Computed values

crystal & symmetry & system & functional & remark & result \\
\hline
Si$_8$Ti$_3$Zr & Amm2, No. 38 & - & PBEsol & - & mean density of states in a window of roughly ±0.4 eV centred on E$_F$ 0.287 states/eV per atom \\
Fe$_9$Pd$_2$Pt & Cmmm, No. 65 & strained +5.4% in shear between [100] and [010] & PBEsol & - & mean density of states in a window of roughly ±0.4 eV centred on E$_F$ 1.114 states/eV per atom; spin polarisation of the electronic states near the Fermi level -45.56 %; largest local magnetic moment (spin contribution) 2.668 μB; elastic strain energy 1.960 meV atom⁻¹; shearing stress 0.781 GPa \\
Ag$_3$NbSe$_4$ & Ima2, No. 46 & - & PBE & - & mean density of states in a window of roughly ±0.4 eV centred on E$_F$ 0.314 states/eV per atom \\
Al$_2$FeLa$_3$O$_9$ & P4/mmm, No. 123 & - & PBE & - & mean density of states in a window of roughly ±0.4 eV centred on E$_F$ 0.194 states/eV per atom \\
Ge$_4$MoV & P2$_1$/m, No. 11 & - & PBEsol & - & mean density of states in a window of roughly ±0.4 eV centred on E$_F$ 0.431 states/eV per atom \\
LaNi$_2$Zn & P6$_3$/mmc, No. 194 & - & WC & doubtful: the average over energy may be far from the value at the Fermi level itself, and can even change the other way & mean density of states in a window of roughly ±0.4 eV centred on E$_F$ 0.624 states/eV per atom \\
HfN$_3$NbZr & P3m1, No. 156 & - & SCAN & - & mean density of states in a window of roughly ±0.4 eV centred on E$_F$ 0.339 states/eV per atom \\
HfTi2TaO8 & Pmmm & on the lattice of HfTi2VO8 & PBE & doubtful & mean density of states in a window of roughly ±0.4 eV centred on E$_F$ 0.316 states/eV per atom \\